Simulation summary

Crystal	System	Functional	Remark	Result
OH-terminated anatase TiO$_2$(001) with 4.7 terminal OH groups per nm²	reaction O-H* + O-Ti(OH)3* → (O)2Ti(OH)2* + H2O (condensation; following O-H* + TiCl4 → O-TiCl3* + HCl and then O-TiCl3* + H2O → O-TiCl2(OH)* + HCl and then O-TiCl2(OH)* + H2O → O-TiCl(OH)2* + HCl and then O-TiCl(OH)2* + H2O → O-Ti(OH)3* + HCl; the grafted Ti is bonded to two O of the surface), surface cell area 1.28 nm²	r2SCAN+rVV10	-	net charge of the reacting Ti atom from Bader analysis of the transition state 2.31 e; net charge of the reacting H atom from Bader analysis of the transition state 0.65 e
bare TiN(100)	reaction MeOH → OMe* + H* (dissociative adsorption), 1.16 nm² cell	r2SCAN+rVV10	its electronic state is in doubt	net charge of the reacting Ti atom from Bader analysis of the transition state 1.84 e; net charge of the reacting N atom from Bader analysis of the transition state -1.78 e; net charge of the reacting O atom from Bader analysis of the transition state -1.20 e; net charge of the reacting H atom from Bader analysis of the transition state 0.52 e